Simulation summary

CH3C(CH2)NCCH3 on Co/Si-terminated CoSi2(110)
functional: rev-vdW-DF2
remark: the surface itself rearranges
shortest C–Si bond length between adsorbate and surface: 1.91 Å
shortest N–Co bond length between adsorbate and surface: 2.08 Å
maximum C-C bond length within the adsorbate: 1.52 Å
longest intra-adsorbate C-N bond length: 1.47 Å